DFT results

At the transition-state theory on r²SCAN+rVV10 level, MoOF4 adsorbed on a full inhibitor layer of acetic acid (bound by AcOH + OH* → C2H3O2* + H2O; 3.4 per nm²) on a-SiO2 with an OH site density of 4.1 sites/nm² (1.45 nm² cell, gas at 10 Pa) (remark: not checked against measurements; one patch of a glass that a learned potential made; the slab has a lower form; with estimated vibrations) shows a log₁₀ of the equilibrium fractional surface coverage of the undissociated molecule at 400 °C, reactions excluded of -5.4. According to transition-state theory on r²SCAN+rVV10, Si2Cl6 adsorbed on a full inhibitor layer of (dimethylamino)trimethylsilane (bound by SiMe3(NMe2) → SiC5H14N* + ½ H2; 2.0 per nm²) on clean tungsten (110) surface (1.48 nm² cell, gas at 10 Pa) (remark: not checked against measurements; it binds more strongly between the inhibitors; with estimated vibrations) has a log₁₀ of the equilibrium fractional surface coverage of the undissociated molecule at 400 °C, reactions excluded of -10.3. According to transition-state theory on optB88-vdW//r²SCAN+rVV10, bis(ethylcyclopentadienyl)ruthenium adsorbed on a full inhibitor layer of isopropanol (bound by iPrOH → C3H7O* + ½ H2; 5.0 per nm²), less one molecule per cell, on clean (100) surface of TiN (1.78 nm² cell, gas at 10 Pa) (remark: not checked against measurements; with estimated vibrations) has a log₁₀ of the equilibrium fractional surface coverage of the undissociated molecule at 250 °C, reactions excluded of -5.8. According to transition-state theory on optB88-vdW//r²SCAN+rVV10, tetrakis(dimethylamido)hafnium adsorbed on a full inhibitor layer of acetic acid (bound by AcOH → C2H3O2* + ½ H2; 7.6 per nm²), less one molecule per cell, on clean ruthenium (0001) surface (1.57 nm² cell, gas at 10 Pa) (remark: not checked against measurements; with estimated vibrations) has a log₁₀ of the equilibrium fractional surface coverage of the undissociated molecule at 250 °C, reactions excluded of -8.5. According to transition-state theory on optB88-vdW//r²SCAN+rVV10, MoOF4 adsorbed on a full inhibitor layer of acetic acid (bound by AcOH + NH2* → C2H3O2* + NH3; 4.3 per nm²), less one molecule per cell, on a-Si3N4 surface bearing 4.3 NH2 groups and 4.3 NH groups per nm² (1.16 nm² cell, gas at 10 Pa) (remark: not checked against measurements; one patch of a glass that a learned potential made; the slab has a lower form; with estimated vibrations) has a log₁₀ of the equilibrium fractional surface coverage of the undissociated molecule at 400 °C, reactions excluded of -3.7. According to transition-state theory on rev-vdW-DF2//r²SCAN+rVV10, TiCl4 adsorbed on a-HfO2 with an OH site density of 6.7 sites/nm² (1.19 nm² cell, gas at 10 Pa) (remark: not checked against measurements; includes a surface proton's move; one patch of a glass that a learned potential made; the adsorbed molecule has a nearly broken bond) has a log₁₀ of the equilibrium fractional surface coverage of the undissociated molecule at 250 °C, reactions excluded of 0.0. At the transition-state theory on optB88-vdW//r²SCAN+rVV10 level, bis(cyclopentadienyl)cobalt adsorbed on a full inhibitor layer of acetic acid (bound by AcOH → C2H3O2* + ½ H2; 6.7 per nm²) on clean copper (111) surface (1.48 nm² cell, gas at 10 Pa) (remark: not checked against measurements; with estimated vibrations) shows a log₁₀ of the equilibrium fractional surface coverage of the undissociated molecule at 250 °C, reactions excluded of -7.3. At the transition-state theory on ωB97M-V//r²SCAN+rVV10 level, MoO2Cl2 adsorbed on a full inhibitor layer of butanethiol (bound by BuSH + OH* → C4H9S* + H2O; 3.1 per nm²) on a-Ta2O5 with an OH site density of 4.7 sites/nm² (1.27 nm² cell, gas at 10 Pa) (remark: not checked against measurements; one patch of a glass that a learned potential made; the slab has a lower form; with estimated vibrations) shows a log₁₀ of the equilibrium fractional surface coverage of the undissociated molecule at 400 °C, reactions excluded of -7.2. At the transition-state theory on HSE06-D3(BJ)//r²SCAN+rVV10 level, Mo(CO)6 adsorbed on a full inhibitor layer of methanesulfonic acid (bound by MeSO3H + OH* → CH3SO3* + H2O; 3.6 per nm²), less one molecule per cell, on a-Al2O3 with an OH site density of 7.2 sites/nm² (1.11 nm² cell, gas at 10 Pa) (remark: not checked against measurements; one patch of a glass that a learned potential made; the slab has a lower form; with estimated vibrations) shows a log₁₀ of the equilibrium fractional surface coverage of the undissociated molecule at 250 °C, reactions excluded of -6.1. According to transition-state theory on r²SCAN+rVV10, CF3COOH adsorbed on clean molybdenum (110) surface (1.12 nm² cell, gas at 10 Pa) has a log₁₀ of the equilibrium fractional surface coverage of the undissociated molecule at 250 °C, reactions excluded of 0.0.